In$_{2}$Y$_{3}$N$_{5}$ in R-3m, (11-20) surface, 6.9 Å thick layer
functional: DFT-LDA
ionization potential: 4.0 eV

Nb$_{2}$O$_{5}$ in Pmmn, (010) surface, 12.9 Å thick layer
functional: GGA-PBEsol
ionization potential: 5.8 eV
expt.: Nb2O5 (phase not stated): ionisation energy 7.79 eV

HfO$_{2}$, film with its surfaces parallel to the (001) planes, slab thickness of about 10 Å
functional: r2SCAN meta-GGA
ionization potential: 7.6 eV

ordered CuAl$_{0.5}$Ga$_{0.5}$O$_{2}$ in P-3m1, (11-20) surface, 7.4 Å thick layer
functional: PBE+D3(BJ)
ionization potential: 4.9 eV